Q: What does DFT (PBEsol) give for the point defect Cu$_{\mathrm{Ru}}$ in La$_{3}$Ru in Pnma (1 in 8)?
A: The substitution energy is 0.52 eV.

Task: estimate the PET-OMat-S (machine-learned potential) result for Zn substituting for Ni in Pt5NiP in P4/mmm (1 in 4).
Answer: substitution energy -1.41 eV

Task: estimate the DFT (PBEsol) result for the point defect Hf$_{\mathrm{Nb}}$ in Nb$_{2}$Zn$_{3}$Ga in R$\bar{3}$m (1 in 8).
Answer: substitution energy -0.23 eV

Task: estimate the PET-OMAD-S (machine-learned potential) result for Ga substituting for Zn in TiZnIn2 in P4/mmm (1 in 8).
Answer: substitution energy 0.08 eV

Task: estimate the DFT (r2SCAN) result for the point defect Bi$_{\mathrm{Ni}}$ in A15 V$_{3}$Ni (1 in 8).
Answer: substitution energy 2.28 eV

Q: What does DFT (r2SCAN) give for the point defect Nb$_{\mathrm{W}}$ (next to 8 W) in Ta$_{4}$W$_{5}$ in I4/mmm (1 in 15)?
A: The substitution energy is 0.07 eV.

Q: What does DFT (r2SCAN) give for the point defect Ti$_{\mathrm{Al}}$ (site 2 of 2) in ordered In$_{0.75}$Al$_{0.25}$As in Cm (1 in 6)?
A: The substitution energy is 0.46 eV.

Q: What does hybrid DFT (HSE06) give for Tl substituting for Ga in BaSr2Ga2Al3 in P63/mmc (1 in 8) (remark: doubtful: it includes the strain energy of another functional's geometry)?
A: The substitution energy is 0.25 eV.

Q: What does MACE-MPA-0+D3(BJ) (machine-learned potential) give for the point defect I$_{\mathrm{S}}$ (site 1 of 3) in ordered In$_{0.5}$Ga$_{0.5}$S$_{0.75}$Te$_{0.25}$ in P3m1 (1 in 12)?
A: The substitution energy is 0.37 eV.

Task: estimate the WC result for the point defect W$_{\mathrm{Nb}}$ in NbMo$_{7}$ in P4/mmm (1 in 4) (remark: doubtful: it includes the strain energy of another functional's geometry).
Answer: substitution energy 0.40 eV

Task: estimate the r2SCAN+rVV10 result for the point defect Ni$_{\mathrm{Zn}}$ (next to 4 Ag and 8 Zn) in Ag$_{4}$Zn$_{5}$ in I4/mmm (1 in 15).
Answer: substitution energy 0.18 eV

Q: What does DFT (r2SCAN) give for the point defect Pt$_{\mathrm{Pd}}$ in Pd$_{2}$AuCu$_{3}$ in P4/mmm (1 in 8)?
A: The substitution energy is -0.06 eV.

Task: estimate the DFT (r2SCAN) result for the point defect Se$_{\mathrm{Si}}$ (11-fold site) in Fe$_{3}$Al$_{2}$Si$_{3}$ in P$\bar{1}$ (1 in 12).
Answer: substitution energy 2.31 eV

Task: estimate the r2SCAN+SOC result for the point defect Pb$_{\mathrm{In}}$ in Cu$_{5}$In in P$\bar{6}$2m (1 in 6) (remark: doubtful: it includes the strain energy of another functional's geometry).
Answer: substitution energy 1.11 eV

Task: estimate the hybrid DFT (HSE06) result for the point defect P$_{\mathrm{Cu}}$ in orthorhombic Cu$_{2}$GeSe$_{3}$ (1 in 10).
Answer: substitution energy 2.65 eV

Q: What does PET-OMat-S (machine-learned potential) give for the point defect Mn$_{\mathrm{Ni}}$ (next to 3 Ni, 6 Ru and 5 Si) in RuNiSi in P3m1 (1 in 12)?
A: The substitution energy is 0.28 eV.

Task: estimate the optB88-vdW result for the point defect C$_{\mathrm{N}}$ (next to 3 Mo and 3 V) in TiVMo$_{2}$N$_{4}$ in P$\bar{6}$m2 (1 in 16) (remark: doubtful: it includes the strain energy of another functional's geometry).
Answer: substitution energy 1.62 eV

Task: estimate the PET-OMat-S (machine-learned potential) result for Se substituting for Te (site 1 of 3) in Cd6STe5 in C222 (1 in 20).
Answer: substitution energy -0.28 eV

Q: What does hybrid DFT (HSE06) give for the point defect Hf$_{\mathrm{Ti}}$ (site 2 of 2) in Th2S3-type Ti$_{2}$O$_{3}$ (1 in 16) (remark: doubtful: it includes the strain energy of another functional's geometry)?
A: The substitution energy is -0.20 eV.

Q: What does DFT-LDA give for the point defect Si$_{\mathrm{Ga}}$ (site 1 of 3) in Ga$_{5}$Al$_{2}$Sb$_{7}$ in P1 (1 in 10) (remark: doubtful: it includes the strain energy of another functional's geometry)?
A: The substitution energy is 1.32 eV.

Task: estimate the r2SCAN+D3(BJ) result for Cu substituting for Rh (site 1 of 4) in Mg2Rh9Zn in P4/mmm (1 in 36).
Answer: substitution energy 0.12 eV

Task: estimate the r2SCAN+rVV10 result for Si substituting for C in HgZnC4N4Se4 in I-4 (1 in 8) (remark: doubtful: it includes the strain energy of another functional's geometry).
Answer: substitution energy 0.89 eV

Q: What does hybrid DFT (HSE06) give for the point defect Au$_{\mathrm{Ru}}$ in MoRu$_{2}$Ni in P4/mmm (1 in 16)?
A: The substitution energy is 1.14 eV.

Task: estimate the DFT (PBEsol) result for Ir substituting for Ga (site 1 of 2) in β-Ga2Se3 in Cc (1 in 12).
Answer: substitution energy 3.01 eV